{"compound": "AlNi4Zr5", "space_group": "P4/m", "system": "under uniaxial strain of +1.6% in the [110] direction", "method": "MACE-MPA-0 (machine-learned potential)", "V/N [Å3/atom]": 17.3}